At the PBEsol ΔSCF on r²SCAN+rVV10 geometries level, an N atom (bonded to N and O) of intact adsorbed N2O on HfO<sub>2</sub>(001) (monoclinic, clean surface) (surface concentration Γ = 0.95 nm⁻²) (remark: not checked against measurements; the surface is metastable, as it has a lower form; less sure, as electrons probably drifted into a level that the hole pulls down) shows a core-level N 1s binding-energy shift (relative to N bonded to N and O in gaseous N2O) of -5.39 eV.

According to r²SCAN ΔSCF on HSE06 geometries, an N atom (bonded to 3 Ga at 1.87 to 1.90 Å; 2.0 Å from the defect's centre; 4.1 Å into the GaN from the interface at the Ga face (0001) of GaN) at a Ga vacancy (charge +3; 3.4 Å into the GaN from the interface at the Ga face (0001) of GaN) in a stack of Al2O3 on GaN(0001) (remark: atoms' shifts narrowly missed their lab check; one small model of the interface; the glass has partly ordered; includes a wider rearrangement of the stack; atoms move off their sites) has a core-level N 1s binding-energy shift (relative to the same atom without the defect) of -0.68 eV.

According to PBEsol ΔSCF on r²SCAN+rVV10 geometries, an N atom (in C7H13N2Zr; bonded to 2 C and Zr; accepting an H bond from N) of the adsorbed product of the step N-Zr(C5H5)(NMe2)2* + NH3 → N-Zr(C5H5)(NH2)(NMe2)* + HNMe2 (earlier: ZrCp(NMe2)3 binds at N-H and loses NMe2 as HNMe2) on (0001)-oriented β-Si<sub>3</sub>N<sub>4</sub> with surface concentrations of 6.0 × 10¹⁴ NH<sub>2</sub>/cm² and 6.0 × 10¹⁴ NH/cm² (surface concentration Γ = 0.67 nm⁻²) (remark: not checked against measurements; the product may have lower forms) has a core-level N 1s binding-energy shift (relative to N bonded to 2 C and Zr in gaseous ZrCp(NMe2)3, a mean over 3 such atoms) of -1.06 eV.

At the HSE06 ΔSCF on r²SCAN+rVV10 geometries level, an N atom (in C2H8NSi; bonded to H, C and Si; accepting an H bond from O) of the adsorbed product of the step O-SiH2(NEt2)* → O-SiH2(NHEt)* + CH2=CH2 (earlier: SiH2(NEt2)2 binds at O-H and loses NEt2 as HNEt2) on amorphous SiO<sub>2</sub> surface at a coverage of 4.1 OH per nm² (surface concentration Γ = 0.69 nm⁻²) (remark: not checked against measurements; one small patch, and a learned potential made the glass; the surface is metastable, as it has a lower form; the product may have lower forms) shows a core-level N 1s binding-energy shift (relative to N bonded to 2 C and Si in gaseous SiH2(NEt2)2) of 0.95 eV.

At the PBEsol ΔSCF on r²SCAN geometries level, a Ge–Hf defect pair (Ge<sub>Al</sub>–Hf<sub>Al</sub>) in aluminium nitride (charge 0, atom: N with 3 Al at 1.80 to 2.00 Å and 1 Hf at 2.00 Å, 2.0 Å from the defect) (remark: such values missed their lab check) shows a core-level N 1s binding-energy shift (relative to the perfect crystal) of -1.33 eV.

According to HSE06 ΔSCF on r²SCAN+rVV10 geometries, an N atom (bonded to 2 C and Hf, and to Ge of the surface; one of 2 alike) of intact adsorbed HfCp(NMe2)3 on clean (100) surface of germanium with p(2×2) ordering of buckled dimers (surface concentration Γ = 0.78 nm⁻²) (remark: not checked against measurements; partly dissociated, with a bond stretched by over 18%) has a core-level N 1s binding-energy shift (relative to N bonded to 2 C and Hf in gaseous HfCp(NMe2)3, a mean over 3 such atoms) of 0.99 eV.

According to r²SCAN ΔSCF, a C–C defect pair (C<sub>N</sub>–C<sub>N</sub>) in boron nitride in No. 216 (charge 0, atom: N with 4 B at 1.57 to 1.60 Å, 2.6 Å from the defect) (remark: such values missed their lab check) has a core-level N 1s binding-energy shift (relative to the perfect crystal) of 0.03 eV, an initial-state part of the N 1s shift (relative to the perfect crystal) of 0.30 eV and a final-state (screening) part of the N 1s shift (relative to the perfect crystal) of -0.27 eV.

According to r²SCAN ΔSCF on r²SCAN+rVV10 geometries, an N atom (in N2; bonded to N, and to Cu of the surface) of reacted N2O (split into N2 (on Cu) and O (on Cu)) on bare Cu(100) slab (surface concentration Γ = 0.99 nm⁻²) (remark: not checked against measurements; other products may be lower) has a core-level N 1s binding-energy shift (relative to N bonded to N in gaseous N2O, after adding the adsorbate-free surface's work function) of -3.28 eV, an initial-state part of the N 1s shift (relative to N bonded to N in gaseous N2O, after adding the adsorbate-free surface's work function) of 1.34 eV and a final-state (screening) part of the N 1s shift (relative to N bonded to N in gaseous N2O, after adding the adsorbate-free surface's work function) of -4.62 eV.

At the HSE06 ΔSCF on r²SCAN+rVV10 geometries level, an N atom (in C12H29N3Ta; bonded to 2 C and Ta, and to Zr of the surface) of the adsorbed product of the step O-H* + Ta(NtBu)(NEt2)3 → O-Ta(NtBu)(NEt2)2* + HNEt2 on hydroxylated m-ZrO<sub>2</sub>(001) at a bridging OH coverage of 7.5 nm⁻² (surface concentration Γ = 0.93 nm⁻²) (remark: not checked against measurements; the product may have lower forms) shows a core-level N 1s binding-energy shift (relative to N bonded to 2 C and Ta in gaseous Ta(NtBu)(NEt2)3) of -0.25 eV.

At the PBEsol ΔSCF on r²SCAN geometries level, a N–Si defect pair (N<sub>O</sub>–Si<sub>La</sub>) in hexagonal lanthanum(III) oxide (charge +2, on the O site with 4 La at 2.37 to 2.45 Å, atom: N with 1 O at 1.54 Å, 1 Si at 1.77 Å and 2 La at 2.61 to 2.66 Å, part of the defect) (remark: such values missed their lab check) shows a core-level N 1s binding-energy shift (relative to N on O's site at charge -1) of 3.26 eV.

At the PBEsol ΔSCF on HSE06 geometries level, an N atom (bonded to 3 Si at 1.72 to 1.84 Å; 5.0 Å from the defect's centre; 2.9 Å into the amorphous Si3N4 from the other interface) at an N vacancy (charge +1; 4.2 Å into the amorphous Si3N4 from the interface) in a stack of Si<sub>3</sub>N<sub>4</sub>/Si(111) interface (remark: atoms' shifts narrowly missed their lab check; one small model of the interface; atoms move off their sites) shows a core-level N 1s binding-energy shift (relative to the same atom without the defect) of 3.32 eV, an initial-state part of the N 1s shift (relative to the same atom without the defect) of 3.37 eV and a final-state (screening) part of the N 1s shift (relative to the same atom without the defect) of -0.05 eV.

At the HSE06 ΔSCF level, an N atom (bonded to 1 Al at 1.87 Å and 3 Ga at 1.93 to 1.99 Å; 3.3 Å from the defect's centre; 1.1 Å into the Al0.25Ga0.75N from the interface at the Ga face (0001) of GaN) at an N vacancy (charge -1; 1.6 Å into the GaN from the interface at the Ga face (0001) of GaN) in a stack of coherently strained Al<sub>0.25</sub>Ga<sub>0.75</sub>N on GaN(0001) (remark: atoms' shifts narrowly missed their lab check; one small model of the interface; the alloy is an ordered stand-in; includes this model's interface dipole) shows a core-level N 1s binding-energy shift (relative to the mean line inside the GaN without the defect) of -0.74 eV.

At the r²SCAN ΔSCF level, Cd at the Ga position (Cd<sub>Ga</sub>) in gallium mononitride (charge -1, atom: N with 3 Ga at 1.89 to 1.90 Å and 1 Cd at 2.18 Å, 2.2 Å from the defect) (remark: such values missed their lab check) shows a core-level N 1s binding-energy shift (relative to the perfect crystal) of -1.02 eV, an initial-state part of the N 1s shift (relative to the perfect crystal) of -0.99 eV and a final-state (screening) part of the N 1s shift (relative to the perfect crystal) of -0.03 eV.

At the r²SCAN ΔSCF on r²SCAN+rVV10 geometries level, an N atom (bonded to 2 H, and to Si of the surface) of intact adsorbed NH2 on H/Si(100)-(2×1) (1 ML, one H per dimer atom) (surface concentration Γ = 0.85 nm⁻²) (remark: not checked against measurements; at best metastable, as a reacted form is lower; a bond of the surface opens) shows a core-level N 1s binding-energy shift (relative to N bonded to 3 H in gaseous NH3) of -2.47 eV, an initial-state part of the N 1s shift (relative to N bonded to 3 H in gaseous NH3) of 0.63 eV and a final-state (screening) part of the N 1s shift (relative to N bonded to 3 H in gaseous NH3) of -3.10 eV.

According to HSE06 ΔSCF, an N atom (bonded to 3 Si at 1.69 to 1.94 Å; 4.3 Å from the defect's centre; 1.8 Å into the amorphous Si4O5N2 from the interface) at a Si dangling bond (backed by three Si, a model of the Pb1 centre) with added O (charge -1; 0.2 Å into the Si from the interface) in a stack of Si4O5N2 on Si(001) (remark: atoms' shifts narrowly missed their lab check; one small model of the interface) has a core-level N 1s binding-energy shift (relative to the same atom without the defect) of -1.33 eV.

At the LAK ΔSCF on r²SCAN geometries level, an N atom (bonded to 5 Ti at 2.04 to 2.20 Å; 2.3 Å from the defect's centre; in the electrode's outer plane) at Si on Al's site (2.2 Å into the amorphous Al2O3 from the electrode's outer plane) in a stack of amorphous Al<sub>2</sub>O<sub>3</sub> film with TiN(001) top and bottom electrodes and 5.2 × 10¹⁴ cm⁻² of extra oxygen (remark: atoms' shifts narrowly missed their lab check; one small model of the interface; the stack has a lower, rebuilt form) shows a core-level N 1s binding-energy shift (relative to the same atom without the defect) of 0.06 eV.

At the r²SCAN ΔSCF on HSE06 geometries level, an N atom (bonded to 1 H at 1.02 Å and 2 Si at 1.69 to 1.72 Å; 2.8 Å from the defect's centre; 2.8 Å into the amorphous Si3N4 from the interface at the metal face (0001) of Al0.25Ga0.75N) at an N dangling bond (backed by two Si and one Ga) (charge -1; 1.1 Å into the amorphous Si3N4 from the interface at the metal face (0001) of Al0.25Ga0.75N) in a stack of slab of Al<sub>0.25</sub>Ga<sub>0.75</sub>N with Si<sub>3</sub>N<sub>4</sub>-covered polar faces (remark: atoms' shifts narrowly missed their lab check; one small model of the interface) shows a core-level N 1s binding-energy shift (relative to the same atom without the defect) of -0.79 eV.

At the PBEsol ΔSCF on r²SCAN geometries level, an N atom (bonded to 1 C at 1.42 Å and 4 Ti at 2.16 to 2.22 Å; bonded to the added C; in the electrode's outer plane) at C on O's site (1.0 Å outside the electrode's outer plane) in a stack of monoclinic HfO2(010) between TiN(001) electrodes with 7.5 more O per nm² (remark: atoms' shifts narrowly missed their lab check; one small model of the interface; includes a wider rearrangement of the stack; atoms move off their sites) shows a core-level N 1s binding-energy shift (relative to the same atom without the defect) of 1.52 eV, an initial-state part of the N 1s shift (relative to the same atom without the defect) of 1.37 eV and a final-state (screening) part of the N 1s shift (relative to the same atom without the defect) of 0.15 eV.

At the RPBE ΔSCF on r²SCAN+rVV10 geometries level, an N atom (in C4H13N2Si; bonded to 2 C and Si) of the adsorbed product of the step SiH(NMe2)3 → SiH(NMe2)2* + NMe2* on clean TiN(100) slab (surface concentration Γ = 0.86 nm⁻²) (remark: not checked against measurements; the program warned about the relaxation's electronic state; the product may have lower forms; the hole is probably overscreened in this small cell) shows a core-level N 1s binding-energy shift (relative to N bonded to 2 C and Si in gaseous SiH(NMe2)3, after adding the adsorbate-free surface's work function) of -2.05 eV.

At the r²SCAN ΔSCF on HSE06 geometries level, an N atom (bonded to 2 Si at 1.61 Å with an angle of 122°; 3.3 Å from the defect's centre; 6.4 Å into the amorphous Si3N4 from the other interface) at interstitial Si (charge -2; 5.8 Å into the amorphous Si3N4 from the interface) in a stack of SiO2 on Si3N4 (remark: atoms' shifts narrowly missed their lab check; one small model of the interface; includes a wider rearrangement of the stack; a bond of the stack has broken) shows a core-level N 1s binding-energy shift (relative to the mean line inside the amorphous Si3N4 without the defect) of -3.31 eV.

At the RPBE ΔSCF on r²SCAN+rVV10 geometries level, an N atom (in C6H14N; bonded to 2 C, and to 2 W of the surface) of the adsorbed product of the step SiH3(NiPr2) → SiH3* + NiPr2* on half-monolayer (2×1) phase of O in triply coordinated sites on W(110) (surface concentration Γ = 0.88 nm⁻²) (remark: not checked against measurements; the product may have lower forms) shows a core-level N 1s binding-energy shift (relative to N bonded to 2 C and Si in gaseous SiH3(NiPr2), after adding the adsorbate-free surface's work function) of -0.71 eV.

According to r²SCAN ΔSCF on r²SCAN+rVV10 geometries, an N atom (in C12H33HfN4; bonded to H, 2 C and Hf; donating an H bond to O) of reacted Hf(NEtMe)4 (turned into C12H33HfN4 (with H from the slab, on O)) on hydroxylated bixbyite In2O3(111), with 3.4 bridging OH per nm² (coverage 0.56 per nm²) (remark: not checked against measurements; other products may be lower) has a core-level N 1s binding-energy shift (relative to N bonded to 2 C and Hf in gaseous Hf(NEtMe)4) of 1.31 eV, an initial-state part of the N 1s shift (relative to N bonded to 2 C and Hf in gaseous Hf(NEtMe)4) of 1.80 eV and a final-state (screening) part of the N 1s shift (relative to N bonded to 2 C and Hf in gaseous Hf(NEtMe)4) of -0.49 eV.

At the PBEsol ΔSCF on r²SCAN geometries level, an N atom (bonded to 6 Ti at 2.13 to 2.17 Å; 3.0 Å from the defect's centre; 3.5 Å into the electrode from the electrode's outer plane that the polarization points towards) at O on N's site (3.5 Å into the electrode from the electrode's outer plane that the polarization points towards) in a stack of TiN(111)/orthorhombic Hf<sub>0.5</sub>Zr<sub>0.5</sub>O<sub>2</sub>/TiN(111) stack (remark: atoms' shifts narrowly missed their lab check; one small model of the interface; the stack's own moments are left out) shows a core-level N 1s binding-energy shift (relative to the same atom without the defect) of 0.05 eV, an initial-state part of the N 1s shift (relative to the same atom without the defect) of 0.04 eV and a final-state (screening) part of the N 1s shift (relative to the same atom without the defect) of 0.01 eV.

According to RPBE ΔSCF on r²SCAN+rVV10 geometries, an N atom (in C8H24N4Ta; bonded to 2 C and Ta, and to Ru of the surface; one of 3 alike) of the adsorbed product of the step Ta(NMe2)5 → Ta(NMe2)4* + NMe2* on bare Ru(0001) (coverage 0.99 per nm²) (remark: not checked against measurements; the product may have lower forms) has a core-level N 1s binding-energy shift (relative to N bonded to 2 C and Ta in gaseous Ta(NMe2)5, a mean over 5 such atoms, after adding the adsorbate-free surface's work function) of 1.09 eV.